First-principles data

When MnLaGe3 [#107] is calculated with r2SCAN, the Curie–Weiss θ is 204 K.
When CuGa2AsS2 [I-4m2] is calculated with r2SCAN, the 298 K rms displacement ⟨u_c²⟩^(1/2) of copper atoms is 0.124 Å, the rms thermal displacement of Cu atoms normal to the c axis at 298 K is 0.121 Å, the 298 K rms displacement ⟨u_c²⟩^(1/2) of gallium atoms is 0.095 Å, the rms thermal displacement of Ga atoms normal to the c axis at 298 K is 0.093 Å, the 298 K rms displacement ⟨u_c²⟩^(1/2) of arsenic atoms is 0.088 Å and the rms thermal displacement of As atoms normal to the c axis at 298 K is 0.089 Å.
When CsHg(CO3)2 [C2/c] is calculated with r2SCAN, the occupied O 2p band center relative to the valence band maximum is -3.30 eV.
When a vanadium-for-La substitution in La2BaO4 [#227] is calculated with r2SCAN with HSE06 band edges (remark: further charges may be stable), the E(-/2-) - E_VBM is 4.46 eV, the E_CBM - E(-/2-) is 0.38 eV, the E(2-/3-) - E_VBM is 4.76 eV and the E_CBM - E(2-/3-) is 0.07 eV.
We ran HSE06+SOC on Bi3SeS3 [#11] and found that its thermoelectric power of the undoped crystal along its lowest-resistivity direction at 300 K is 0 μV K⁻¹ and its S (undoped, second-best conducting axis, 600 K) is -5 μV K⁻¹.
We ran HSE06 on interstitial H in BiSe2 [C2/m] and found that its E(+/-) - E_VBM is 0.66 eV and its E_CBM - E(+/-) is 0.37 eV.
When Ru2Si3 [#60] is calculated with r2SCAN+SOC (remark: The undoped crystal's own electrons and holes change the coefficient by 10 μV/K or more up to 10¹⁸ per cm³ at 900 K, and the second set's often at heavier doping and lower temperature too. Those values hang on the gap, and on giving electrons and holes the same relaxation time. HSE06 gives these bands a gap of 1.08 eV), the thermoelectric power of the undoped crystal at 300 K with density-of-states scattering is 1090 μV K⁻¹.
When a Nb-for-Mo substitution in scheelite-type MoBaO4 [#88] (optimal growth conditions for forming the defect) is calculated with r2SCAN with HSE06 band edges, the E_form (EF at midgap) is 0.94 eV.
We ran r2SCAN with HSE06 band edges on a C-for-O substitution in delafossite ScAgO2 [#166] and found that its E(4+/3+) - E_VBM is 1.14 eV.
We ran r2SCAN on the 197Au Mössbauer spectrum of Zr10AuBi6 [P-31m] and found that its nuclear quadrupole splitting of Au is 1.51 mm/s, its principal component of the electric field gradient at the gold site is 14.3 ×10²¹ V/m² and its asymmetry parameter of the electric field gradient at Au is 0.00.
When PtNb6Ta [#38] is calculated with r2SCAN, the asymmetry parameter of the electric field gradient at Ta is 0.40, the principal component of the electric field gradient at the platinum site is -5.13 ×10²¹ V/m² and the asymmetry parameter of the electric field gradient at Pt is 0.62.
We ran r2SCAN on ordered CuAlTe0.5Se1.5 [#5] and found that its root mean square displacement (RMSD) of Te along the crystallographic a axis at 298 K is 0.100 Å, its RMS atomic displacement (Te, b axis, 298 K) is 0.093 Å, its 298 K rms displacement ⟨u_c²⟩^(1/2) of tellurium atoms is 0.096 Å, its root mean square displacement (RMSD) of Se along the crystallographic a axis at 298 K is 0.094 Å, its RMS atomic displacement (Se, b axis, 298 K) is 0.096 Å and its 298 K rms displacement ⟨u_c²⟩^(1/2) of selenium atoms is 0.095 Å.
When holes in Ba2ZnGe2O7 [P-421m] is calculated with r2SCAN+SOC, the highest power factor normalised by the relaxation time at 300 K is 5.6 ×10¹⁰ W/(m K² s), the highest power factor normalised by the relaxation time at 600 K is 11 ×10¹⁰ W/(m K² s) and the highest power factor normalised by the relaxation time at 900 K is 12 ×10¹⁰ W/(m K² s).
We ran r2SCAN+rVV10 on OsHg2NaO4 [#119] and found that its absolute value of the nuclear quadrupole coupling constant of osmium is 437 MHz and its position of the highest-frequency peak in the osmium NQR spectrum is 219 MHz.
We ran r2SCAN on AuCuPd2 [#160] and found that its principal component of the electric field gradient at the gold site is 3.20 ×10²¹ V/m² and its asymmetry parameter of the electric field gradient at Au is 0.00.
When SnPd4Mn [#12] is calculated with r2SCAN+SOC, the m_orb(Mn) for M ∥ [1 0 0.91] is 0.015 μB and the Mn orbital magnetic moment (spin quantization axis along b) is 0.016 μB.
When Al3OsY10 [#194] is calculated with r2SCAN, the principal component of the electric field gradient at the osmium site is 30.9 ×10²¹ V/m², the asymmetry parameter of the electric field gradient at Os is 0.00, the absolute value of the nuclear quadrupole coupling constant of osmium is 642 MHz and the position of the highest-frequency peak in the osmium NQR spectrum is 321 MHz.
We ran r2SCAN on ordered ZnTe0.25Se0.5S0.25 [#121] and found that its hole effective mass including the polaron correction is 0.65 m_0.
When Al2AuBa [#63] is calculated with r2SCAN, the principal component of the electric field gradient at the gold site is 15.6 ×10²¹ V/m² and the asymmetry parameter of the electric field gradient at Au is 0.74.
When InAu4Cu4 [#87] is calculated with r2SCAN, the absolute value of the nuclear quadrupole coupling constant of gold is 63.7 MHz and the position of the highest-frequency peak in the gold NQR spectrum is 34.5 MHz.
When a C-for-N substitution next to an O-on-N antisite in Si2N2O [#36] is calculated with r2SCAN (remark: C_N–O_N(0) is lower with its parts further apart), the complex binding energy for C_N^{-} + O_N^{+} ⇌ (C_N–O_N)^{0} (positive means attraction) is 0.94 eV.
We ran r2SCAN+SOC on Ga8MnSc2 [#123] and found that its local orbital moment on Sc for spin quantisation along the c axis is -0.003 μB, its local orbital moment on Mn for spin quantisation along the c axis is 0.007 μB, its local orbital moment on Sc for spin quantisation along the a axis is -0.002 μB and its local orbital moment on Mn for spin quantisation along the a axis is 0.020 μB.
We ran r2SCAN on Ga6PtBa [#123] and found that its principal component of the electric field gradient at the platinum site is 6.34 ×10²¹ V/m² and its asymmetry parameter of the electric field gradient at Pt is 0.00.
When SnSO4 [P-1] is calculated with r2SCAN+rVV10, the root mean square displacement (RMSD) of O along the crystallographic a axis at 298 K is 0.145 Å, the RMS atomic displacement (O, b axis, 298 K) is 0.130 Å and the 298 K rms displacement ⟨u_c²⟩^(1/2) of oxygen atoms is 0.147 Å.